Simulation summary

- ZnInGaO4 (space group R3m), Mg on Ga's site, ordered model, charge -1: DFT-HSE06 separation between the magnesium atom and each of its 3 nearest oxygen atoms 1.99 angstrom, Mg–O bond-stretching stiffness for each of the 3 O atoms closest to Mg 4.8 eV/Å², separation between magnesium and its 4th closest neighboring oxygen atom 2.03 angstrom, k_stretch(Mg–O) for the 4th nearest O 3.6 eV/Å², separation between magnesium and its 5th closest neighboring oxygen atom 2.05 angstrom, k_stretch(Mg–O) for the 5th nearest O 3.0 eV/Å²